Formula; Space group; Case; Theory; Result
tetragonal ZnCuTlS2; I-4m2; -; hybrid DFT (HSE06); theoretical least direct gap 1.97 eV
cubic AlZnNiMg; F-43m; -; DFT (r2SCAN); volume 13.9 Å³ per atom
rhombohedral LaTlTe2; R-3m; -; r2SCAN, of the electrons alone, at long wavelengths; "birefringence 0.008; refractive index 2.893"
rhombohedral sodium hexafluoroantimonate(V); R-3; -; DFT (r2SCAN); "Fröhlich coupling α of the electrons 4.38; binding of the electrons' large polaron 207.3 meV; mean energy of the longitudinal polar phonons 44 meV; electronic permittivity behind the polarons 1.86; static permittivity behind the polarons 3.6"
Cs3AuI2; P-3m1; -; hybrid DFT (HSE06); theoretical least direct gap 3.83 eV
rhombohedral Pt2KS3; R-3m; -; HSE06 with spin-orbit coupling; theoretical band gap 2.00 eV
monoclinic HfSeS2; Pm; -; r2SCAN+D4; volume 21.7 Å³ per atom
monoclinic Be2B3P7O24; P2; -; r2SCAN+rVV10; formation energy -2.49 eV per atom
monoclinic Ta2Sr3O8; Pm; -; DFT (r2SCAN); volume 15.3 Å³ per atom
rhombohedral Cs2BrCl5; R-3m; -; r2SCAN+rVV10; magnetic moment 0.00 μB per atom
orthorhombic HfBa2SbO6; Cmmm; gap: HSE06, wavelength: 589, thickness: 500; r2SCAN with independent particles and HSE06's gap, at long wavelengths; "long-wave refractive index by independent particles 2.17; long-wave birefringence by independent particles 0.124"
tetragonal ScRbCl2F2; P4/mmm; -; DFT (r2SCAN); "electronic permittivity 2.54; lowest optical vibration 62 cm⁻¹; highest vibration at Γ, with the longitudinal shift 530 cm⁻¹; largest principal refractive index 1.68; largest principal Born charge of Sc 4.04 e"
AlZr2N MAX phase; -; -; DFT (r2SCAN); formation energy -1.20 eV per atom
tetragonal AlInHgS4; I-4; -; G0W0 from r2SCAN, before the exciton; theoretical band gap by G0W0, before the exciton 2.96 eV
tetragonal Ti2HfB4; P-4m2; -; DFT (r2SCAN); magnetic moment 0.00 μB per atom
orthorhombic cadmium hydroxybromide; Pnma; -; DFT (r2SCAN); "electron mass in the lightest direction 0.29 mₑ; electron mass in the heaviest direction 0.31 mₑ; density-of-states mass of the electrons 0.29 mₑ; electrons' distance to the next band at their edge 1.74 eV; electrons' least distance to the next band, among the states near their edge 1.50 eV; hole mass in the lightest direction 0.43 mₑ"